Simulation summary

formula  system  theory  remark  activation energy of the defect's diffusivity (charge +1, 100 to 400 °C) [eV]  log10 of the diffusivity's Arrhenius prefactor in cm²/s (charge +1, 100 to 400 °C)
interstitial H in amorphous In-Si oxide (In:Si = 5:1)  155-atom sample no. 2  r²SCAN + transition-state theory  a learned potential made the glass; the activation energy is too high, to judge by measurements on In-Ga-Zn oxides  1.09  -2.4